According to DFT (r2SCAN), MgCdSSe (P3m1, No. 156) has a V/N of 25.8 Å³ per atom.
According to DFT (r2SCAN), Ga3AlAs2Sb2 (P3m1) has a V/N of 25.8 Å³ per atom.
According to HSE12s, Pt3Ag2Cu (P-3m1, No. 164) (uniaxial strain ε = +2% along [11-20]) has a V/N of 15.4 Å³ per atom.
At the hybrid DFT (HSE06) level, WO3 (Pbcn, No. 60) (at a pressure of 12 GPa) (remark: doubtful: two programs disagree under PBEsol) shows an avg. NN distance rNN of 1.774 angstrom, a shortest W–neighbor distance in the first coordination shell of 1.749 angstrom and a largest W–ligand distance in the first coordination shell of 2.072 angstrom.